amorphous HfO2 with 6.7 OH per nm², band of the bend of OH bonded to two Hf (the 4th highest in wavenumber of 5 such; one mode per cell) at the reacting site before the step O-H* + MoO2Cl2 → O-MoO2Cl* + HCl, 1.2 nm² cell by GGA-PBEsol (remark: not checked against measurements; one small patch, and a learned potential made the glass) → absolute IR intensity A per cell (E-field perpendicular to the surface) 25 km/mol
interstitial H in the HfSiO4/Si(001) interface region, 0.2 Å into the amorphous HfSiO4 from interface 2, the lower (001) face of Si against HfSiO4, bonded to 2 Si at charge +1, bonded to 1 Si at charge -1, Fermi level at the VBM of Si, against H2 molecules by r²SCAN (remark: one site in one model; not checked against measurements) → ΔHf (q = +1) 0.37 eV, ΔHf (q = 0) 0.56 eV, ΔHf (q = -1) 1.04 eV
alpha-alumina, interstitial Fe, q = +1, spin state 2S = 3 by PBEsol (partly with r2SCAN force constants) + T-matrix (remark: not checked against measurements; the defect's scattering is probably a little low; a charged defect's resonance can depend on the cell's size; leaves out scattering by the defect's spin or reorientation; sensitive to a small gap between the defect's levels) → ν_res, lowest resonant scattering frequency of phonons, sharp or broad, from phase shifts 4.1 THz
cobalt (space group P6_3/mmc), step along the [1-210] direction, of the type produced by an offcut toward (10-10), on the (10-11)-oriented surface, (30-32) vicinal slab, no reconstruction, step height 1 layer, terrace width 12.5 Å, short first interlayer spacing on the terrace, second-lowest-energy step-edge termination (PBEsol), minimum coordination number 6 at Co, mean for Co sites of coordination number 9 within 2.92 Å by GGA-PBEsol → z − z_bulk (z along the outward normal of the vicinal surface) -0.02 Å, average bond length change relative to bulk -0.6 %, εd − EF (occupied states only) -2.04 eV, on-site magnetic moment m 1.70 μB
zircon-type hafnium silicate, F–P defect pair (F_O–P_Si), charge +1, spin 1/2, about Cs symmetry, nucleus: O with 1 P at 1.54 Å and 2 Hf at 2.26 Å, 1.54 Å from the atom with the most spin by r2SCAN on HSE06 geometries (remark: this charge is never the stable one; in a test radical the isotropic part was over 25% off the all-electron value) → Fermi contact hyperfine coupling a_iso of ¹⁷O -60.6 MHz, anisotropic part b of the ¹⁷O hyperfine interaction (A∥ = a_iso + 2b) -15.3 MHz
aqueous conversion of [Cr(C2H6NO)(H2O)4]²⁺ (octahedral, quartet, ligand bound by 1 alcohol O and 1 amine N) to [Cr(C2H7NO)(OH)(H2O)3]²⁺ (octahedral, quartet, ligand bound by 1 alcohol OH and 1 amine N, protonated at coordinated alcohol O), balanced by liquid water; ligand, in any protonation state: ethanolamine by PBE0-D3(BJ)/SMD//B3LYP-D4 with no outer waters (remark: not checked against measurements) → standard Gibbs energy change (ΔG°, 25 °C) 7.1 kJ mol⁻¹
gallium arsenide, N–Sn defect pair (N_As–Sn_Ga), charge 0, spin 1/2, about C3v symmetry, nucleus: As with 3 Ga at 2.45 to 2.46 Å and 1 Sn at 2.67 Å, 4.31 Å from the atom with the most spin, mean of 3 alike by r2SCAN on HSE06 geometries (remark: a mean over unlike nuclei or directions; the isotropic part lacks core polarization; in a test radical the isotropic part was over 25% off the all-electron value) → A_iso(⁷⁵As) 133 MHz, ⁷⁵As anisotropic hyperfine constant b (A∥ = a + 2b) 25.0 MHz
formation of GeH2ClSiHCl2 from SiHCl3 and GeH2 via gas-phase insertion by transition-state theory with Eckart tunneling on PBE0-D3(BJ)//ωB97X-D3(BJ) (remark: the same calculation in ωB97M-V missed its lab check on rates; may be far slower at low pressure) → log₁₀[k∞(100 °C)/(cm³ molec⁻¹ s⁻¹)] -13.2, log₁₀[k∞(200 °C)/(cm³ molec⁻¹ s⁻¹)] -13.3, log₁₀[k∞(300 °C)/(cm³ molec⁻¹ s⁻¹)] -13.4, log₁₀[k∞(400 °C)/(cm³ molec⁻¹ s⁻¹)] -13.4
IrAl (space group Pm-3m), vacancy-assisted Hf migration, occupying the Al lattice site, associated with a missing Al atom by PBEsol on r2SCAN geometries (remark: not checked against measurements) → vacancy–solute binding energy, positive for attraction 0.15 eV
model 2 of the amorphous SiO2/amorphous InGaZnO4 heterostructure, Si atom (bonded to 3 O at 1.62 Å and 1 N at 1.67 Å; bonded to the added N; 3.2 Å into the amorphous SiO2 from the interface) at an O vacancy with added N (charge -1; 1.7 Å into the amorphous SiO2 from the interface) in a stack by r2SCAN ΔSCF on HSE06 geometries (remark: atoms' shifts narrowly missed their lab check; one small model of the interface; the frozen core made Si's shifts 12% too large in test molecules) → Si 2p core-electron binding energy shift (ΔCEBE), zeroed at the interior average of the amorphous SiO2 film without the defect -1.36 eV
4H-silicon carbide (space group P6_3mc), F–Ga defect pair (F_C–Ga_Si), 4H polytype, charge +1, spin 1/2, on the hexagonal site of Si and the quasi-cubic site of C, about C1 symmetry, nucleus: Si with 4 C at 1.84 to 1.90 Å, 3.14 Å from the atom with the most spin by HSE (remark: this charge is never the stable one) → integrated spin magnetization in the atom's Voronoi volume 0.016 electrons, s contribution to the site's PAW-sphere spin magnetisation 0.009 electrons, integrated p spin density inside the atomic PAW sphere 0.003 electrons, d-orbital spin population in the atom's PAW sphere 0.001 electrons
a single Sb adatom on bare β-Mo2N(001) by r2SCAN+rVV10 (remark: not checked against measurements; the slab's magnetism may be an artefact) → E_ads (vs. isolated atom, negative = bound) -4.722 eV
titanium diboride (space group P6/mmm), Cr-on-Ti substitution by optB86b-vdW on r2SCAN geometries (remark: not checked against measurements; may not be converged with the cell's size) → solution energy of Cr relative to bulk Cr and bulk Ti 2.59 eV
Ru(chd)(CO)3 adsorbed on Ru(10-15) precovered with 11.8 H per nm², 1.69 nm² cell, chd: 1,3-cyclohexadiene by r2SCAN+rVV10//rev-vdW-DF2 (remark: the same calculation in rev-vdW-DF2 missed its lab check on clean surfaces; an adsorbed state may be short-lived; it may split as it lands; it binds differently on the clean surface) → change in E_ads with respect to the pristine surface (positive = less strongly bound) 2.18 eV
Mo atom dissolved interstitially in amorphous MgAl2O4, charge state 0, averaged over cells by r²SCAN (remark: a learned potential made the glass) → Bader charge of Mo at the start of migration 0.08 e, total magnetic moment in the initial state of migration 2 μB, distance from Mo to its nearest atom at the start of migration 2.08 Å, E_strain(IS) of the amorphous host, migration 4.04 eV
hafnium (space group P6_3/mmc), Bi on a lattice site by r²SCAN (remark: not checked against measurements) → solution energy of Bi relative to bulk Bi -0.06 eV
one Cl atom replacing one O atom in amorphous In-Ga-Zn oxide (In:Ga:Zn atomic ratio 1:3:2) by HSE (remark: a learned potential made the glass; not checked against measurements) → standard deviation over sites of the Fermi level, counted upwards from the conduction band minimum, at which the ion takes two electrons and parts into a neutral O vacancy and a distant ion (charge +1) 0.26 eV
bare Nb(110) surface, ordered monolayer of the phosphonic acid C4H11O3P (R-PO(OH)2 → RPO3H* + ½ H2, R = butyl) by r2SCAN+rVV10 on rev-vdW-DF2 geometries (remark: not checked against measurements; a small difference, which magnifies errors) → reaction energy ΔEr per molecule inserted into the monolayer (from 3.72 to 4.34 molecules/nm², negative if downhill) -3.7 eV, reaction energy ΔEr per molecule inserted into the monolayer (from 4.34 to 5.21 molecules/nm², negative if downhill) -2.7 eV
Mo (space group Im-3m), cleavage through a sheet of Y on Mo sites in the (100) plane, 2.52 Y per nm² or 1 per 4 primitive cells of the plane, neutral cell, cut between atomic planes 1.58 Å apart, with Y in the crystal before cleaving by r²SCAN (remark: r2SCAN probably overstates the clean faces' magnetism) → q_Bader(Y) 1.21 e, minimum Y-Mo distance 2.806 Å, elongation along the sheet normal 0.13 Å
a bilayer of α-In2Se3-type Al2Te3 (fourfold side down) in AbBcA BaAcB stacking, sites lettered from the bottom, anions in capitals by HSE06 on r2SCAN+rVV10 geometries (remark: not checked against measurements; rough, as the gap is nearly or fully closed) → calculated band gap Eg 0.08 eV
clean Ir(111) surface, surface Ir atom (bonded to 9 Ir, and to C of the adsorbate; 0.2 Å above the adsorbate-free surface's top heavy atom) beside the adsorbed product of the step Ni(CO)4 → Ni(CO)3* + CO*, adsorbed at an areal density of 0.98/nm² by r2SCAN on r2SCAN+rVV10 geometries (remark: the product may have lower forms) → Ir Bader charge (ground state) 0.09 e, q_Bader(Ir) with the core hole (hole charge included) -0.07 e
gaseous In(C5Me5)Me2, name: dimethyl(pentamethylcyclopentadienyl)indium by binary-encounter-Bethe (BEB) theory on G0W0 levels//ωB97X-D3(BJ) (remark: not checked against measurements) → total electron-impact ionization cross section at 50 eV 37.7 Å², total electron-impact ionization cross section at 70 eV 39.4 Å², total electron-impact ionization cross section at 100 eV 38.0 Å², total electron-impact ionization cross section at 200 eV 29.8 Å², total electron-impact ionization cross section at 500 eV 17.4 Å², total electron-impact ionization cross section at 1000 eV 10.6 Å²
one F atom replacing one O atom in a-Ga2O3, site: O, original bonds: O–Ga 1.84 Å, O–Ga 1.84 Å, O–Ga 1.91 Å by HISS (remark: a learned potential made the glass; not checked against measurements; one site in one model; one of its charges may have a lower form; may include the glass's own relaxation; the ion has left its site, so it's more like an interstitial near a neutral vacancy; includes a lasting rearrangement of the glass) → (−/+) transition level below the conduction band 0.49 eV
Ru(CO)5(ads) → Ru(CO)4(ads) + CO(ads) on the Al-terminated (100) surface of RuAl at a CH3 precoverage of 6.2 nm⁻², in-plane cell area 1.61 nm² by harmonic transition-state theory on RPBE//rev-vdW-DF2 (remark: may be too fast, as any rise to the separated fragments isn't counted; the reactant is unbound in this method, so this means little) → log10 k_fwd (s⁻¹) at 200 °C 0.3, log10 k_fwd (s⁻¹) at 300 °C 2.5, log10 k_fwd (s⁻¹) at 400 °C 4.1